DFT results

Nd3Cu3Sb4 (R3m) was studied in HSE06 (remark: 4f levels left out), where its computed Eg equals 0.00 eV.
Within the study of doping limits (r2SCAN, against HSE06's band edges), Al1 Cu2 Ga1 Te4 (I-4, #82) is found to have a Fermi-level limit for hole doping, measured upward from the top of the valence band of -0.32 eV and an E_CBM − E_pin for n-type doping of 0.76 eV.
Within r²SCAN, Nb1 O4 V4 (C2/m, #12) is found to have a volume of 10.3 A^3/atom.
Within r2SCAN+rVV10, Pt2 Ra1 (P6/mmm, #191) is found to have a D_calc of 12.84 g/cc, an energy relative to competing phases of -19 meV per atom, a cohesion energy of 5.34 eV per atom and a D(EF) of 0.13 per eV per atom.